Calculated properties

When a single Ag adatom at a close-packed step of V(110) is calculated with transition-state theory on RPBE with PBEsol's prefactor (remark: the same calculation in r2SCAN+rVV10 missed its lab check on barriers), the rate per path of descending the step by a hop (25 °C) is 1000 s⁻¹, the rate per path of descending the step by a hop (100 °C) is 70000 s⁻¹, the rate per path of descending the step by a hop (250 °C) is 9e+06 s⁻¹ and the rate per path of descending the step by a hop (400 °C) is 1.3e+08 s⁻¹. We ran r2SCAN meta-GGA on an O atom (bonded to 2 In and 1 Ga; 3.39 Å from the defect) at interstitial H (charge +1; as a hydroxyl; nearest metals Zn at 2.3 Å, Ga at 2.6 Å, Ga at 2.7 Å, In at 2.9 Å and Zn at 2.9 Å) in amorphous In-Ga-Zn oxide (In:Ga:Zn = 1:1:4) (remark: such values missed their lab check; a learned potential made the glass) and found that its quadrupole coupling C_Q of ¹⁷O is 4.26 MHz and its field-gradient asymmetry η is 0.57. When a Cl atom (bonded to Al, and to Cu of the surface; Cl-Al 2.20 Å, Cl-surface Cu 2.60 Å) of intact adsorbed Al2Cl6 on bare Cu(111) (coverage 1.14 per nm²) is calculated with PBEsol ΔSCF on r²SCAN+rVV10 geometries (remark: its lab check passed, but had no case like this; partly dissociated, with a bond stretched by over 18%; at best metastable, as a reacted form is lower), the core-level Cl 2p3/2 binding energy (from the Fermi level, calibrated to one measured line) is 198.53 eV. We ran HSE06 on r²SCAN+rVV10 geometries on polar orthorhombic (Pca21) ZrO2 with La on 3.12% of the cation sites and Cl on 1.56% of the anion sites (zero external stress, single Zr31LaO63Cl SQS cell, concerted ferroelectric switching via tetragonal geometry) (remark: not checked against measurements) and found that its switching barrier is 52.5 meV per formula unit. When the etch step (*O)Si(OH)3 + H2O(g) + H2O(g) → *OH + H2O(g) + Si(OH)4(g) (H2O breaking the last Si-O back bond, with a second H2O as the proton's relay; once the site has reacted with 2 H2O) on amorphous SiO2 with 1.4 free OH per nm² (at the Si that starts bonded to O at 1.62, O at 1.62, O at 1.63 and O at 1.64 Å, whose 1.64 Å bond breaks, 1.45 nm² cell) is calculated with rev-vdW-DF2//r²SCAN+rVV10 (remark: not checked against measurements; one patch of a glass that a learned potential made; one site of one small amorphous model; the surface is metastable, as it has a lower form), the co-adsorption energy of both molecules before reaction (negative if bound) is -1.19 eV, the reaction energy (from the separated reactants to the separated products) is 0.87 eV, the reaction energy (from the separated reactants to the adsorbed products, before desorption) is -0.78 eV and the desorption energy of both gaseous products is 1.66 eV. When an N atom (bonded to 2 H and N, and to Ga of the surface) of intact adsorbed N2H4 on bare (110) face of In0.5Ga0.5As (coverage = 0.69/nm2) is calculated with r²SCAN ΔSCF on r²SCAN+rVV10 geometries (remark: its lab check passed, but had no case like this; the alloy is an ordered stand-in), the core-level N 1s binding energy (from the vacuum level of the adsorbate-free surface, calibrated to one measured line) is 405.71 eV. We ran r²SCAN+rVV10//rev-vdW-DF2 on MoI4 adsorbed on Mo(110) already carrying 23.2 B adatoms per square nanometre (1.12 nm² of surface per periodic cell) (remark: the same calculation in rev-vdW-DF2 missed its lab check on clean surfaces) and found that its adsorption energy (negative if bound) is -3.98 eV. When Si migration by the interstitial mechanism in cubic Y2O3 in Ia-3 (path: the lowest for long-range travel, charge 0) is calculated with r2SCAN meta-GGA (remark: a rival form or path lies close; not checked against measurements), the migration volume (positive if pressure raises the barrier) is 1.4 Å³, the slope of the migration barrier with tensile biaxial strain in the (001) plane (minimum over orientations) is -94 meV/%, the slope of the migration barrier with tensile biaxial strain in the (001) plane (maximum over orientations) is 59 meV/%, the slope of the migration barrier with tensile strain under uniaxial stress along [110] (minimum over orientations) is -72 meV/% and the slope of the migration barrier with tensile strain under uniaxial stress along [110] (maximum over orientations) is 49 meV/%. When interstitial H near the interface of HfO2 on GaN(0001) (0.1 Å into the GaN from interface 2, the N face, (000-1), of GaN against HfO2, bonded to 1 N at charge +1, bonded to 2 Hf at charge -1, Fermi level at the VBM of GaN, against H2 molecules) is calculated with HISS (remark: one site in one model; not checked against measurements), the formation energy (charge +1) is -3.21 eV and the formation energy (charge -1) is 3.52 eV. When the band of the wag of NH2 bonded to Hf and Si (mixed with the twist of NH2 bonded to Hf and Si; the higher in wavenumber of 2 such; one mode per cell) at the reacting site after the step N-HfCl2(NH2)* + NH3 → N-HfCl(NH2)2* + HCl (earlier: HfCl4 binds at N-H and loses Cl as HCl, then NH3 replaces the grafted group's Cl with NH2, releasing HCl) on β-phase Si3N4 (0001) surface with areal densities of 6.0 NH2/nm² and 6.0 NH/nm² (cell covering 1.5 square nanometres) is calculated with r²SCAN+rVV10 (remark: such values missed their lab check in r2SCAN+rVV10; the product may have lower forms), the harmonic wavenumber is 975 cm-1. We ran harmonic transition-state theory on r²SCAN+rVV10//rev-vdW-DF2 on the splitting of SiH3CH3* into CH3* and SiH3* on the silicon-terminated (110) face of Mo3Si already carrying 7.4 adsorbed bromine atoms per square nanometer (1.35 nm² of surface per periodic cell) (remark: the same calculation in rev-vdW-DF2 missed its lab check on clean surfaces' barriers) and found that its log10 of the forward rate constant in s⁻¹ (200 °C) is -3.4, its log10 of the forward rate constant in s⁻¹ (300 °C) is -1.2, its log10 of the forward rate constant in s⁻¹ (400 °C) is 0.4 and its log10 of the reaction probability per collision from the gas (300 °C, if the layer doesn't block it) is -14.0. When the gas-phase proton-transfer reaction TaBr4F + HF → TaBr3F2 + HBr is calculated with PW6B95-D3(BJ)//ωB97X-D3(BJ) (remark: the same calculation in ωB97M-V missed its lab check on transition metals' reaction enthalpies), the reaction enthalpy at 298 K is -35.8 kJ/mol.